DFT results

rSCAN gives Mg$_2$Be$_4$Se$_3$Te$_3$ (space group P3m1) a calculated lowest direct band-gap energy E$_{dir}$ of 1.729 eV.

optB88-vdW gives MgZrCo2 (space group Fm-3m) a density of states within about 0.2 eV of the Fermi energy of 0.432 states/eV per atom and an average Fermi velocity of 3.421 10⁵ m/s.

B1WC gives AgIn$_2$BiSe$_2$ (space group I$\bar{4}$m2) a calculated electronic band gap of 0.00 eV.

r2SCAN gives B11 TiAg (space group P4/nmm) (+1.6% uniaxial strain along [110], other dimensions held) a density of states within about 0.2 eV of the Fermi energy of 0.400 states/eV per atom, an E$_{strained}$ − E$_{unstrained}$ of 2.030 meV atom⁻¹ and a σ (uniaxial, tension positive) of 2.316 GPa.

r2SCAN gives Ti$_4$NiRh (space group P4/mmm) ((001) in-plane biaxial strain of -2%) (remark: doubtful: the average over energy may be far from the value at the Fermi level itself, and can even change the other way) a density of states within about 0.2 eV of the Fermi energy of 0.649 states/eV per atom.

PBEsol gives BaLa$_2$O$_4$ (space group Cmcm) (uniaxial strain ∥ [100]: +1.5%, transverse dimensions constant) (remark: doubtful) a m$_h$* (harmonic average over directions) of 1.763 m_0.

PBEsol gives WNb$_2$ (space group P$\bar{1}$) a density of states within about 0.2 eV of the Fermi energy of 0.936 states/eV per atom.

HSE06 predicts that rubidium lithium molybdate (space group P6$_3$) (remark: doubtful: the cell is unstable against strain in DFT) has a C11 of 38.04 GPa, a C12 of 13.77 GPa, a C13 of 13.37 GPa, a C33 of 54.18 GPa and a C44 of -4.41 GPa.